Calculated properties

Calculations on an Os-on-Ti substitution (OsTi) in rutile titanium(IV) oxide (P4_2/mnm) (charge +1, spin 3/2, about D2h symmetry, nucleus: Os with 6 O at 1.94 to 1.96 Å, part of the defect and with the most spin) with r2SCAN on HSE06 geometries (remark: transition-metal guests' couplings missed their lab check; the orbital term is left out, and may be large; the isotropic part lacks core polarization; in a test radical the isotropic part was over 25% off the all-electron value) yield an axial part b of the ¹⁸⁹Os hyperfine interaction (A∥ = a_iso + 2b) of -1.63 MHz.